We ran HSE06@PBE on Sr2NH in R-3m, No. 166 and found that its theoretical min. direct gap is 2.896 eV.
We ran hybrid DFT (HSE06) on Sn2ZrTiO6 in R3m, No. 160 and found that its theoretical min. direct gap is 3.260 eV.
We ran HSE06@PBE on a nanosheet of Bi3SbTe6 and found that its theoretical min. direct gap is 1.519 eV.
When GeSi5N8 in Pm, No. 6 (under biaxial strain of -1% in the (001) plane) is calculated with HSE06@PBE, the theoretical min. direct gap is 5.904 eV.